Simulation summary

[MACE-MPA-0 (machine-learned potential)] Mn2CoPd8 (No. 12): Voigt–Reuss–Hill shear modulus = 53.36 GPa, Hill-averaged Young's modulus = 142.8 GPa, highest Gamma-point phonon wavenumber of the calculated cell = 202.8 1/cm, ν_VRH = 0.338, polycrystalline longitudinal elastic wave velocity vl = 4.604 km/s, polycrystalline shear wave velocity = 2.278 km/s
[SevenNet-l3i5 (machine-learned potential)] Ta6Ag3Au (Amm2): Voigt–Reuss–Hill shear modulus = 38.31 GPa, Hill-averaged Young's modulus = 105.5 GPa, highest Gamma-point phonon wavenumber of the calculated cell = 167.2 1/cm, energy of mixing ΔE_mix (reference states: Ta3Ag2 and Ta3Au2, both in space group I4/mmm) = -8.302 meV per atom, ν_VRH = 0.377, polycrystalline longitudinal elastic wave velocity vl = 3.647 km/s
[PET-OMat-S (machine-learned potential)] Mn3CoSi (P213): Voigt–Reuss–Hill shear modulus = 83.39 GPa, Hill-averaged Young's modulus = 214.6 GPa, elastic stiffness constant C11 = 275.2 GPa, elastic stiffness constant C12 = 113.5 GPa, elastic stiffness constant C44 = 85.10 GPa, ν_VRH = 0.286
[HSE06 hybrid DFT] BaSr3Cu2As2O2 (Pm): Voigt–Reuss–Hill shear modulus = 35.32 GPa, Hill-averaged Young's modulus = 87.89 GPa, energy of mixing ΔE_mix (reference states: Ba2CuAsO and Sr2CuAsO, both in space group P21/m) = 17.38 meV per atom, ν_VRH = 0.244, polycrystalline longitudinal elastic wave velocity vl = 4.430 km/s, polycrystalline shear wave velocity = 2.578 km/s
[PET-OMat-S (machine-learned potential)] InAl2P2As (No. 8): Voigt–Reuss–Hill shear modulus = 38.67 GPa, Hill-averaged Young's modulus = 97.84 GPa, ν_VRH = 0.265, empirical-model Hv = 5.839 GPa, polycrystalline longitudinal elastic wave velocity vl = 5.785 km/s, polycrystalline shear wave velocity = 3.270 km/s
[MACE-MPA-0+D3(BJ) (machine-learned potential)] Y2AlGaO6 (No. 14): Voigt–Reuss–Hill shear modulus = 100.1 GPa, Hill-averaged Young's modulus = 256.0 GPa, highest Gamma-point phonon wavenumber of the calculated cell = 691.5 1/cm, energy of mixing ΔE_mix (reference states: YGaO3 and YAlO3, both in space group Pnma) = 3.712 meV per atom, ν_VRH = 0.278, polycrystalline longitudinal elastic wave velocity vl = 7.540 km/s
[MACE-MPA-0 (machine-learned potential)] Pd2InPb3 (No. 42): Voigt–Reuss–Hill shear modulus = 17.89 GPa, Hill-averaged Young's modulus = 48.83 GPa, highest Gamma-point phonon wavenumber of the calculated cell = 134.4 1/cm, energy of mixing ΔE_mix (reference states: PdIn2 and PdPb2, both in space group I4/mcm) = 12.06 meV per atom, ν_VRH = 0.365, polycrystalline longitudinal elastic wave velocity vl = 2.744 km/s
[r2SCAN meta-GGA] MgHgPb2P4 (I-4): Voigt–Reuss–Hill shear modulus = 25.45 GPa, Hill-averaged Young's modulus = 66.22 GPa, elastic stiffness constant C11 = 75.96 GPa, elastic stiffness constant C12 = 45.88 GPa, elastic stiffness constant C13 = 44.65 GPa, elastic stiffness constant C33 = 77.30 GPa
[PET-OMat-S (machine-learned potential)] TaCo4Al3 (No. 139): Voigt–Reuss–Hill shear modulus = 82.33 GPa, Hill-averaged Young's modulus = 214.1 GPa, elastic stiffness constant C11 = 320.3 GPa, elastic stiffness constant C12 = 71.10 GPa, elastic stiffness constant C13 = 146.2 GPa, elastic stiffness constant C33 = 238.3 GPa
[DFT (PBEsol)] AgCdGaTe3 (No. 8): Voigt–Reuss–Hill shear modulus = 15.70 GPa, Hill-averaged Young's modulus = 42.23 GPa, ν_VRH = 0.345, polycrystalline longitudinal elastic wave velocity vl = 3.342 km/s, polycrystalline shear wave velocity = 1.626 km/s, Debye temperature from elastic constants = 172.5 K
[SevenNet-0 (machine-learned potential)] Ti2Cr2C3 (C2/m): Voigt–Reuss–Hill shear modulus = 86.37 GPa, Hill-averaged Young's modulus = 219.9 GPa, ν_VRH = 0.273, polycrystalline longitudinal elastic wave velocity vl = 7.277 km/s, polycrystalline shear wave velocity = 4.065 km/s, Debye temperature from elastic constants = 611.4 K
[SevenNet-0 (machine-learned potential)] InBiTe2 (No. 160): Voigt–Reuss–Hill shear modulus = 9.90 GPa, Hill-averaged Young's modulus = 26.53 GPa, elastic stiffness constant C11 = 41.13 GPa, elastic stiffness constant C12 = 21.20 GPa, elastic stiffness constant C13 = 21.17 GPa, elastic stiffness constant C33 = 38.82 GPa
[PET-MAD-S 1.6 (machine-learned potential)] CdC2N2S2 (No. 15): Voigt–Reuss–Hill shear modulus = 6.29 GPa, Hill-averaged Young's modulus = 16.33 GPa, ν_VRH = 0.297, polycrystalline longitudinal elastic wave velocity vl = 2.771 km/s, polycrystalline shear wave velocity = 1.489 km/s, Debye temperature from elastic constants = 185.2 K
[r2SCAN meta-GGA] Ba3GeO (No. 221): Voigt–Reuss–Hill shear modulus = 27.87 GPa, Hill-averaged Young's modulus = 68.53 GPa, elastic stiffness constant C11 = 83.50 GPa, elastic stiffness constant C12 = 21.55 GPa, elastic stiffness constant C44 = 25.98 GPa, ν_VRH = 0.229
[SevenNet-0 (machine-learned potential)] Co3NiAu2Cu2N2 (No. 69): Voigt–Reuss–Hill shear modulus = 38.51 GPa, Hill-averaged Young's modulus = 105.4 GPa, highest Gamma-point phonon wavenumber of the calculated cell = 466.7 1/cm, energy of mixing ΔE_mix (reference states: Ni2AuCuN and Co2AuCuN, both in space group P4/mmm) = -4.266 meV per atom, ν_VRH = 0.369, polycrystalline longitudinal elastic wave velocity vl = 4.069 km/s
[PET-OMat-S (machine-learned potential)] IrPt4Pd3 (No. 139): Voigt–Reuss–Hill shear modulus = 67.46 GPa, Hill-averaged Young's modulus = 183.5 GPa, elastic stiffness constant C11 = 280.7 GPa, elastic stiffness constant C12 = 191.7 GPa, elastic stiffness constant C13 = 186.7 GPa, elastic stiffness constant C33 = 278.0 GPa
[PET-OMat-S (machine-learned potential)] V2Ir3Zn (P4/mmm): Voigt–Reuss–Hill shear modulus = 99.31 GPa, Hill-averaged Young's modulus = 259.7 GPa, elastic stiffness constant C11 = 378.1 GPa, elastic stiffness constant C12 = 129.4 GPa, elastic stiffness constant C13 = 173.5 GPa, elastic stiffness constant C33 = 313.2 GPa
[MACE-MPA-0 (machine-learned potential)] Au2Ag7 (No. 162): Voigt–Reuss–Hill shear modulus = 26.26 GPa, Hill-averaged Young's modulus = 71.82 GPa, elastic stiffness constant C11 = 135.2 GPa, elastic stiffness constant C12 = 73.32 GPa, elastic stiffness constant C13 = 63.52 GPa, elastic stiffness constant C33 = 143.6 GPa
[MACE-MPA-0+D3(BJ) (machine-learned potential)] Nb2S9 (No. 2): Voigt–Reuss–Hill shear modulus = 12.68 GPa, Hill-averaged Young's modulus = 32.33 GPa, ν_VRH = 0.275
[EAM (force field)] CuPdAu7 (No. 149): Voigt–Reuss–Hill shear modulus = 33.04 GPa, Hill-averaged Young's modulus = 93.03 GPa, highest Gamma-point phonon wavenumber of the calculated cell = 151.7 1/cm, energy of mixing ΔE_mix (reference states: Pd2Au7 and Cu2Au7, both in space group P-31m) = -0.792 meV per atom, ν_VRH = 0.408, polycrystalline longitudinal elastic wave velocity vl = 3.466 km/s
[PET-OMat-S (machine-learned potential)] MnFeZnAl (No. 47): Voigt–Reuss–Hill shear modulus = 64.46 GPa, Hill-averaged Young's modulus = 164.3 GPa, energy of mixing ΔE_mix (reference states: Fe2ZnAl and Mn2ZnAl, both in space group P4/mmm) = -14.03 meV per atom, ν_VRH = 0.275, polycrystalline longitudinal elastic wave velocity vl = 5.648 km/s, polycrystalline shear wave velocity = 3.149 km/s
[PET-MAD-S 1.6 (machine-learned potential)] Hf2S (P-3m1): Voigt–Reuss–Hill shear modulus = 79.41 GPa, Hill-averaged Young's modulus = 195.6 GPa, elastic stiffness constant C11 = 219.4 GPa, elastic stiffness constant C12 = 62.77 GPa, elastic stiffness constant C13 = 78.36 GPa, elastic stiffness constant C33 = 213.8 GPa
[PET-OMAD-S (machine-learned potential)] CsLiBr2 (No. 71): Voigt–Reuss–Hill shear modulus = 7.61 GPa, Hill-averaged Young's modulus = 19.66 GPa, ν_VRH = 0.292, polycrystalline longitudinal elastic wave velocity vl = 2.616 km/s, polycrystalline shear wave velocity = 1.419 km/s, Debye temperature from elastic constants = 147.1 K
[rVV10] CuAsO2 (P-1): Voigt–Reuss–Hill shear modulus = 18.02 GPa, Hill-averaged Young's modulus = 46.68 GPa, ν_VRH = 0.295
[PET-OMat-S (machine-learned potential)] Mg2AsP7 (No. 1): Voigt–Reuss–Hill shear modulus = 30.92 GPa, Hill-averaged Young's modulus = 77.71 GPa, highest Gamma-point phonon wavenumber of the calculated cell = 460.9 1/cm, energy of mixing ΔE_mix (reference states: MgP4 and MgAs4, both in space group P21/c) = 11.71 meV per atom, ν_VRH = 0.257, polycrystalline longitudinal elastic wave velocity vl = 5.832 km/s
[PET-OMAD-S (machine-learned potential)] SrPdSn (P-62m): Voigt–Reuss–Hill shear modulus = 28.93 GPa, Hill-averaged Young's modulus = 75.48 GPa, elastic stiffness constant C11 = 99.60 GPa, elastic stiffness constant C12 = 42.29 GPa, elastic stiffness constant C13 = 52.51 GPa, elastic stiffness constant C33 = 85.32 GPa
[PET-OMAD-S (machine-learned potential)] WPd2Pt6 (Immm): Voigt–Reuss–Hill shear modulus = 84.72 GPa, Hill-averaged Young's modulus = 228.7 GPa, highest Gamma-point phonon wavenumber of the calculated cell = 196.2 1/cm, energy of mixing ΔE_mix (reference states: WPt8 and WPd8, both in space group I4/mmm) = -13.40 meV per atom, ν_VRH = 0.350, polycrystalline longitudinal elastic wave velocity vl = 4.341 km/s
[PET-OMAD-S (machine-learned potential)] Ba8Au2P2TeSeS2 (No. 6): Voigt–Reuss–Hill shear modulus = 18.21 GPa, Hill-averaged Young's modulus = 46.45 GPa, highest Gamma-point phonon wavenumber of the calculated cell = 215.4 1/cm, energy of mixing ΔE_mix (reference states: Ba4AuPSeS and Ba4AuPTeS, both in space group Pm) = -8.662 meV per atom, ν_VRH = 0.276, polycrystalline longitudinal elastic wave velocity vl = 3.304 km/s
[PET-MAD-S 1.6 (machine-learned potential)] Hf5RuRh4 (No. 123): Voigt–Reuss–Hill shear modulus = 33.14 GPa, Hill-averaged Young's modulus = 92.85 GPa, elastic stiffness constant C11 = 191.1 GPa, elastic stiffness constant C12 = 139.4 GPa, elastic stiffness constant C13 = 142.0 GPa, elastic stiffness constant C33 = 178.6 GPa
[PET-OMat-S (machine-learned potential)] Ba2SrCl6 (No. 189): Voigt–Reuss–Hill shear modulus = 14.42 GPa, Hill-averaged Young's modulus = 37.88 GPa, elastic stiffness constant C11 = 54.01 GPa, elastic stiffness constant C12 = 29.67 GPa, elastic stiffness constant C13 = 22.40 GPa, elastic stiffness constant C33 = 49.28 GPa
[PET-MAD-S 1.6+D3(BJ) (machine-learned potential)] Cs2CuAuCl2Br4 (No. 139): Voigt–Reuss–Hill shear modulus = 10.35 GPa, Hill-averaged Young's modulus = 26.15 GPa, elastic stiffness constant C11 = 35.94 GPa, elastic stiffness constant C12 = 17.01 GPa, elastic stiffness constant C13 = 7.16 GPa, elastic stiffness constant C33 = 33.24 GPa
[PET-OMAD-S (machine-learned potential)] LiMgCu12Al2 (No. 44): Voigt–Reuss–Hill shear modulus = 51.59 GPa, Hill-averaged Young's modulus = 135.6 GPa, highest Gamma-point phonon wavenumber of the calculated cell = 443.0 1/cm, energy of mixing ΔE_mix (reference states: MgCu6Al and LiCu6Al, both in space group P-6m2) = 0.562 meV per atom, ν_VRH = 0.315, polycrystalline longitudinal elastic wave velocity vl = 5.107 km/s